## zincblende ZnSe [F-43m], V_Se defect, in the growth that favours it most
r2SCAN with HSE06 band edges results
remark: further charges may be stable
defect formation energy of the +2 charge state for EF at the valence band edge: -0.47 eV
defect formation energy of the 0 charge state for EF at the valence band edge: 2.25 eV
defect formation energy of the -1 charge state for EF at the valence band edge: 4.63 eV
defect formation energy of the -2 charge state for EF at the valence band edge: 6.82 eV
defect formation energy of the -3 charge state for EF at the valence band edge: 10.22 eV

## MgIn2S4 [Fd-3m], S_i defect, in the growth that favours it most
r2SCAN with HSE06 band edges results
remark: further charges may be stable
defect formation energy of the +4 charge state for EF at the valence band edge: -1.00 eV
defect formation energy of the +3 charge state for EF at the valence band edge: -0.31 eV
defect formation energy of the +2 charge state for EF at the valence band edge: -0.05 eV
defect formation energy of the +1 charge state for EF at the valence band edge: 0.50 eV
defect formation energy of the 0 charge state for EF at the valence band edge: 1.50 eV
defect formation energy of the -1 charge state for EF at the valence band edge: 4.68 eV